First-principles data

Mo at the coincidence interface of Cu(111) with N-terminated wurtzite AlN(000-1), most stable interstitial site, one solute atom per 0.72 nm², matched at 13:9 surface cells, rotated by 13.9°, AlN strained by -2.2% and -2.2%; r2SCAN (remark: not checked against measurements; an idealized interface, with no sites tried inside the AlN; the cell's two interfaces act on each other across the thin layer); E_seg vs. substitutional solute in bulk Cu (E_seg < 0: segregation favored) -0.76 eV
V at the Σ3 (112)[1-10] symmetric tilt grain boundary in fcc Cu, substituting for Cu 2.0 Å from the boundary plane, one solute atom per 0.63 nm²; r2SCAN (remark: this method missed its lab check); E_seg vs. substitutional solute in bulk Cu (E_seg < 0: segregation favored) 0.08 eV
Sb at the coincidence interface of Cu(111) with Ta-terminated trigonal Ta2N(0001), substituting on the most open Cu site, one solute atom per 0.72 nm², matched at 13:9 surface cells, rotated by 13.9°, Ta2N strained by -1.2% and -1.2%; r2SCAN (remark: not checked against measurements; an idealized interface, with no sites tried inside the Ta2N); E_seg vs. substitutional solute in bulk Cu (E_seg < 0: segregation favored) -0.08 eV
Ga dopant at the coincident-lattice interphase boundary between Cu(111) and body-centred cubic Ta(110), one solute per 0.78 nm² of interface, lattice-matched at 14:10 surface cells with a 10.2° twist, mismatch strain of 3.1% and -2.7% taken up by Ta; RPBE (remark: not checked against measurements; an idealized interface, with no sites tried inside the Ta); E_seg at the most favorable segregation site, relative to a substitutional site in bulk Cu (negative if bound) -0.17 eV
Nb at the Cu(111)/3C-SiC(111) coincidence interface with Si-terminated SiC, on the most loosely packed Cu site, 0.72 nm²/solute, 13:9 matched surface cells, rotated 13.9°, SiC strained by -1.4%/-1.4%; r2SCAN (remark: not checked against measurements; an idealized interface, with no sites tried inside the SiC); E_seg vs. substitutional solute in bulk Cu (E_seg < 0: segregation favored) -0.64 eV
P-segregated Cu(111)/Ti(0001) coincidence interface, energetically preferred interstitial position, 0.66 nm² per solute atom, surface-cell ratio 4:3, rotation angle 30°, -0.6% and -0.6% strain applied to Ti; r2SCAN (remark: not checked against measurements; an idealized interface, with no sites tried inside the Ti); E_seg vs. substitutional solute in bulk Cu (E_seg < 0: segregation favored) -0.14 eV
fluorine at the coincidence interface joining Cu(111) to a graphene bilayer, one solute per 0.66 nm² of interface, 12:13 surface-cell match, rotation angle 16.1°, graphene under -1.5% and -1.5% in-plane strain; rev-vdW-DF2 (remark: not checked against measurements; an idealized interface, with no sites tried inside the graphene); E_seg at the most favorable segregation site, relative to a substitutional site in bulk Cu (negative if bound) -1.83 eV
Br at the Cu(111)/β-Si₃N₄(0001) coincidence interface, 1 solute per 0.50 nm², 9:1 surface unit cell match, twist angle 0°, Si₃N₄ strain -0.3% and -0.3%; r2SCAN (remark: not checked against measurements; an idealized interface, with no sites tried inside the Si3N4); E_seg at the most favorable segregation site, relative to a substitutional site in bulk Cu (negative if bound) -1.48 eV